DFT results

elemental ruthenium in P6_3/mmc, hexagonal, Mo impurity by r2SCAN (remark: this method missed its lab check on differences between solutes) => activation energy for vacancy-mediated diffusion at equilibrium, referenced to the most stable site 5.13 eV
gas-phase reaction SiMe2(OMe)2 + HF → SiMe2F(OMe) + MeOH by transition-state theory on CCSD(T)//PBE0-D3(BJ) (remark: not checked against measurements; the barrier from the reactants' complex may be much higher) => lg(k′/s⁻¹) at 200 °C and 100 Pa coreactant partial pressure, pseudo-first-order -4.9, lg(k′/s⁻¹) at 300 °C and 100 Pa coreactant partial pressure, pseudo-first-order -3.6, lg(k′/s⁻¹) at 400 °C and 100 Pa coreactant partial pressure, pseudo-first-order -2.7